Simulation summary

* AgS2Y (P3m1): vdW-DF3-opt1 directionally averaged hole effective mass (harmonic mean) 0.558 m0
* In4SSeTe2 (R3m), bismuth atom occupying a tellurium lattice site (site 1 of 2), 1 out of 8: optB86b-vdW (remark: doubtful: it includes the strain energy of another functional's geometry) ΔE_sub 1.27 eV
* (1 1 0)-oriented CoMnRhTi surface (F-43m), thickness t = 8.4 Å: GGA-PBEsol density of states within about 0.2 eV of the Fermi energy 0.710 states/eV per atom, spin polarisation in the vicinity of the Fermi level -3.34 %, max. atomic spin moment ms 3.517 Bohr magnetons
* AuSiY (P-6m2), neutral antisite silicon on the gold sublattice, 36-site supercell: r²SCAN average outward displacement of the defect's nearest neighbors -0.010 Å, maximum displacement of a host atom from its unrelaxed position 0.081 Å
* (1 0 0)-oriented BeTe3Zn2 surface (Imm2), thickness t = 10.4 Å: HSE mean NN distance 2.488 Å, distance between the top and bottom atomic planes of the slab 8.857 Å, minimum atomic pair distance r_min 2.369 Å
* AlCuPdRh (F-43m): TPSS density of states within about 0.4 eV of the Fermi energy 0.364 states/eV per atom
* Al2SiTe (I-42d), (110) surface, 6.3 Å film: mBEEF VBM depth below vacuum 5.41 eV
* HfNiSi3Ti (Pm): r²SCAN average volume per atom 14.8 Å³/atom
* CuF12FeNa4Zn2 (Cm): GGA-PBEsol (remark: doubtful: the cell and its end members may not have kept one structure) energy of mixing ΔE_mix (reference states: Na2ZnFeF6 and Na2ZnCuF6, both in space group Amm2) -22.53 meV atom⁻¹
* CuRuBr6 (C2/m): rVV10 (remark: doubtful) ΔEf -0.55 eV atom⁻¹
* Al2Zr3 (P4_2/mnm): r²SCAN average volume per atom 20.5 Å³/atom
* SbSc2Te (P4/mmm): r²SCAN (remark: doubtful) density of states within about 0.4 eV of the Fermi energy 0.499 states/eV per atom
* Pt6AgIn (P4/mmm), Ni substituting for Ag, 1 in 4: mBEEF density of states within about 0.4 eV of the Fermi energy 0.871 states/eV per atom
* CsCd2BO3Cl2 (R32): GGA-PBEsol K0 24 GPa
* (10-10)-oriented CdCuGd surface (P-62m), thickness t = 19.2 Å: r²SCAN surface formation energy 1.34 J m⁻²
* Ge2PtRh (Pmn2_1), silver atom occupying a rhodium lattice site, 1 out of 8: r²SCAN lattice parameter a 3.639 Å, lattice parameter b 5.611 Å, lattice parameter c 6.223 Å, ⟨d⟩ from the doped site to its 10 NNs 2.775 Å, change in cell volume per atom 0.961 %
* Ag2In2SSe3 (C2), chlorine atom occupying a sulfur lattice site, 1 out of 4: r²SCAN ΔE_sub 0.54 eV
* (1 0 0)-oriented tetragonal double perovskite strontium zinc tungstate surface, thickness t = 11.1 Å: HSE12s (remark: doubtful: it includes the strain energy of another functional's geometry) surface formation energy 1.13 J m⁻²
* (1 0 0)-oriented CFLaN2 surface (Cmcm), thickness t = 7.7 Å: optPBE-vdW computed electronic band gap 3.10 eV
* (11-20)-oriented F6TaTl surface (R-3m), thickness t = 7.8 Å: r²SCAN (remark: doubtful: it includes the strain energy of another functional's geometry) surface formation energy 0.09 J m⁻²
* NaBeP (P4/nmm), (100) surface, 9.4 Å film: WC (remark: doubtful: it includes the strain energy of another functional's geometry) surface formation energy 0.63 J m⁻²
* Lu2Pt (Pnma): vdW-DF-C09 computed electronic band gap 0.00 eV
* Ca3Pd2Sn3 (C2/m), (010) surface, 11.5 Å film: HSE12s density of states within about 0.2 eV of the Fermi energy 0.439 states/eV per atom
* palmierite-type Ba3Nb2O8 (R-3m), lutetium atom occupying a barium lattice site (6-fold site), 1 out of 12: PET-OMat-S+D3(BJ) (machine-learned potential) ΔE_sub -0.36 eV
* Cd3Te8Zn5 (Pmm2), bismuth atom occupying a tellurium lattice site (site 5 of 6), 1 out of 16: PBEsol+D3(BJ) (remark: doubtful: it includes the strain energy of another functional's geometry) ΔE_sub 1.69 eV
* B2Ir7Y3 (C2/m), neutral vacant iridium site (6-fold site), 36-atom host supercell, chemical potentials taken from the elemental phases: r2SCAN+SOC (remark: doubtful: it includes the strain energy of another functional's geometry) ΔEf 2.58 eV
* Si2S3Se (Cm), O substituting for S (site 1 of 3), 16.7% O: rev-vdW-DF2 computed widest gap in the density of states around EF 2.765 eV, computed energy gap between occupied and unoccupied states 2.765 eV
* CdHg2Se3 (Cc): mBEEF (remark: doubtful: it includes the strain energy of another functional's geometry) ΔEf -0.36 eV atom⁻¹
* (11-20)-oriented beta-strontium carbodiimide surface, thickness t = 5.9 Å: SG4 VBM depth below vacuum 3.49 eV
* RbK2Bi (P-6m2), (11-20) surface, 6.2 Å film: HISS+SOC computed minimum direct band gap 0.206 eV
* Rh3Ta, (0001) thin film, thickness ~11 Å, Co replacing the outermost Rh atoms: GGA-PBEsol mean NN distance 2.564 Å, thickness t measured between outermost atomic centres 8.546 Å, distance from a substituted site to the nearest host atom in the film 2.518 Å
* Se4Ti3 (P6_3/m), molybdenum atom occupying a titanium lattice site, 1 out of 12: r2SCAN+SOC (remark: doubtful: the average over energy may be far from the value at the Fermi level itself, and can even change the other way) density of states within about 0.4 eV of the Fermi energy 0.594 states/eV per atom